DFT results

compound & space group & case & functional & remark & result \\
\hline
Y$_8$SnSb$_3$Te$_4$ & R$\bar{3}$m & neutral Te-on-Sb antisite defect (TeSb), 32-atom supercell & HSE06 & - & density of states within about 0.4 eV of the Fermi energy 0.332 states/eV per atom \\
(1 0 0) BeCd$_3$Te$_4$ surface & I$\bar{4}$2m & 6.3 Å thick film & r2SCAN & - & CBM depth below vacuum 4.5 eV \\
Mn$_3$SnC & Pm$\bar{3}$m & B substitutional on C (BC), substitution level 1/7 & PBEsol+DMFT & - & largest persistent d-electron local moment in the paramagnet 1.327 Bohr magnetons; max. instantaneous d moment 2.291 Bohr magnetons \\
CaN$_6$ & Fddd & As substitutional on N (AsN) (2-fold site), substitution level 1/36 & HSE06 & - & substitution energy 3.4 eV \\
CaIrP & P213 & (001) surface, 9.2 Å film & PET-MAD-S 1.6 (machine-learned potential) & - & surface energy γ 1.4 J/m^2 \\
Hf$_2$Au$_8$Zn & C2/m & - & PBEsol & - & density of states within about 0.4 eV of the Fermi energy 0.310 states/eV per atom \\
Zr$_4$SnPN$_2$ & P$\bar{6}$m2 & neutral Sn vacancy (VSn), 32-atom supercell & r2SCAN+D3(BJ) & - & density of states within about 0.4 eV of the Fermi energy 0.377 states/eV per atom \\
CaTlTeI & R3m & - & rVV10 & - & softest optical mode frequency at q = 0 (negative if unstable) 46.99 1/cm \\
(1 1 1) L12 titanium trialuminide surface & Pm$\bar{3}$m & 9.1 Å thick film & BLYP & - & work function 4.0 eV \\
TiMo2Se2Te4 & P3m1 & Br substituting for Te (site 2 of 4), 1 in 16 & r2SCAN+rVV10 & - & lattice parameter along the a axis 3.514 Å; lattice parameter c 20.96 Å; mean dopant-site bond length (CN = 3) 2.619 Å; per-atom volume change ΔV/V$_0$ -1.387 % \\
MgNi$_4$As$_2$ & P4$_2$/mnm & - & PBEsol & - & density of states within about 0.4 eV of the Fermi energy 0.613 states/eV per atom \\
ordered Zr$_{0.5}$Ti$_{0.5}$CoNiZn & P$\bar{4}$m2 & - & SevenNet-0 (machine-learned potential) & doubtful: the cell and its end members may not have kept one structure & alloy formation enthalpy from the I$\bar{4}$m2 parent compounds TiCoNiZn and ZrCoNiZn -4.023 meV/atom \\